Computed values

1. monoclinic Ca2FeNbO6 (space group P2_1/c), T/K = 600: r²SCAN+U 50% thermal conductivity accumulation frequency 87 cm⁻¹, 90% thermal conductivity accumulation frequency 266 cm⁻¹